[PBEsol+D3(BJ)] AgCu4Al5 in Cm: calculated energy band gap = 0.0 eV
[DFT-r2SCAN] InGa2As3 in Cmc21, (010) surface, slab thickness = 10.6 Å: calculated energy band gap = 1.2 eV
[DFT-PBE] ScInO3 in C2/m, (100) surface, slab thickness = 5.8 Å: calculated energy band gap = 2.6 eV
[DFT-r2SCAN] AuCu3Sn4 in P-3m1, (10-10) surface, 3.6 Å film: calculated energy band gap = 0.0 eV
[DFT-PBEsol] TaMoN2, (10-10)-oriented film, thickness ≈ 8 Å, P substituted for the outermost N: calculated energy band gap = 0.0 eV
[DFT-r2SCAN] ScAu2In, (110)-oriented film, thickness ≈ 7 Å, Pd substituted for the outermost Au: calculated energy band gap = 0.0 eV
[LAK] SrCaTe2 in P4/mmm, (110) surface, 16.2 Å film: calculated energy band gap = 2.3 eV
[HSE06@PBE] cristobalite-type BAsO4, (100) surface, slab thickness = 9.0 Å: calculated energy band gap = 5.0 eV
[DFT (LDA)] Li4SiGe3O10 in P1: calculated energy band gap = 3.8 eV
[PW91] TiF2Br2 in Cmmm: calculated energy band gap = 0.5 eV
[HSEsol] Nb2S2TeSe, nanosheet: calculated energy band gap = 0.0 eV
[DFT-r2SCAN] Ca2N, (11-20)-oriented film, thickness ≈ 9 Å, Ba substituted for the outermost Ca: calculated energy band gap = 0.0 eV